According to PBEsol ΔSCF on r2SCAN+rVV10 geometries, a Cl atom (bonded to Si of the surface; Cl-surface Si 2.06 Å) of reacted Cl2 (split into 2 × Cl (on Si)) on dimerized (100) surface of Si0.5Ge0.5 with (2×1) periodicity and one chlorine atom adsorbed on each dimer atom (coverage 0.82 per nm²) (remark: one random arrangement of the alloy; other products may be lower) has a BE(Cl 2p3/2) relative to E_vac of the surface prior to adsorption (single-line experimental calibration) of 204.67 eV. At the PBE0-D3(BJ)/SMD//B3LYP-D4 level, the aqueous cleavage of the Si-Ge bond of SiH(OH)2-GeH3 (a cluster model of SiGe) by water (helped by NH3) (3 further explicit waters, etchant at 1 mol/L, associative path) (remark: this method missed its lab check; ωB97M-V's barriers for Ge and SiGe are far above those from measured etch rates) shows an activation free energy at 25 °C (largest rise from the reactants or any earlier minimum) of 48.9 kJ mol⁻¹ and a decadic logarithm of the Eyring–Polanyi rate per bond in s⁻¹ at 25 °C with etchant at 1 mol dm⁻³ of 4.2. According to r2SCAN ΔSCF on r2SCAN+rVV10 geometries, a surface In atom (bonded to 5 O, and to F of the adsorbate; 1.0 Å below the adsorbate-free surface's top heavy atom; one of 4 alike) beside reacted NF3 (split into NO (with O from the slab, on O) and 3 × F (on In)) on In2O3(111) (bixbyite, clean surface) (coverage 0.56 per nm²) (remark: its lab check passed, but had no case like this; its calibration, in a metal, may not carry over; other products may be lower) has a BE(In 3d5/2) relative to E_vac of the surface prior to adsorption (single-line experimental calibration) of 449.72 eV. At the HSE06 ΔSCF on r2SCAN+rVV10 geometries level, a C atom (in C6H16NSi; bonded to H, N and 2 C; one of 2 alike) of reacted SiH3(NiPr2) (split into C6H16NSi (on O) and H (on Si)) on dried non-crystalline SiO2 with strained, surface-exposed Si and free OH at an areal density of 1.4 nm⁻² (coverage 0.69 per nm²) (remark: not checked against measurements; one small patch, and a learned potential made the glass; the surface is metastable, as it has a lower form; other products may be lower) shows a core-level C 1s binding-energy shift (relative to C bonded to H, N and 2 C in gaseous SiH3(NiPr2)) of -0.15 eV. At the harmonic transition-state theory on RPBE//rev-vdW-DF2 level, the reaction CH3CH2OH* → CH3CH2O* + H* on Ru(0001) precovered with 5.9 Cl per nm² (1.02 nm² cell) (remark: any barrier to entering the layer is left out) shows a log₁₀ of the reaction probability per gas-surface collision at 300 °C, without blocking by the layer of -10.5. According to r2SCAN meta-GGA, an O atom (bonded to 2 In and 1 Ga; 3.09 Å from the defect) at interstitial H (charge -1; as a hydroxyl; nearest metals Ga at 2.4 Å, In at 2.8 Å, Ga at 2.9 Å, Ga at 3.1 Å and Ga at 3.4 Å) in a-In-Ga-O (cation ratio In:Ga = 1:2) (remark: such values missed their lab check; a learned potential made the glass; metals trap two of the electrons, and in HSE06 such forms are almost never as stable as charge +1) has a ¹⁷O quadrupole coupling C_Q (eQV_zz/h) of 6.21 MHz and an asymmetry ηQ of the quadrupole coupling tensor of 0.35. According to HSE06 on r2SCAN geometries, an O atom (neighbours Zn at 1.94 Å (which has 3 O), Zn at 1.96 Å (4 O), Zn at 2.01 Å (4 O), Zn at 2.03 Å (4 O); 2.75 Å from the defect) at an O vacancy holding one H (charge -1; as H on metal; the missing O was bonded to 5 Zn; nearest metals Zn at 2.0 Å, Zn at 2.0 Å, Zn at 2.2 Å, Zn at 2.4 Å and Zn at 2.5 Å) in a-Ga-Zn-O (cation ratio Ga:Zn = 1:5) (remark: such values missed their lab check; a learned potential made the glass; it may ionize in a larger cell; metals trap two of the electrons, and in HSE06 such forms are almost never as stable as charge +1) has a ¹⁷O quadrupole coupling C_Q (eQV_zz/h) of -3.29 MHz and an asymmetry ηQ of the quadrupole coupling tensor of 0.55. At the r2SCAN+rVV10 with HSE06 band edges level, a nickel-for-cadmium substitution in zinc-blende CdTe (space group F-43m, cubic) (remark: a further charge may be stable; this method missed its lab check) shows a maximum stable charge state of 0.00 e and a lowest stable charge state of -1 e.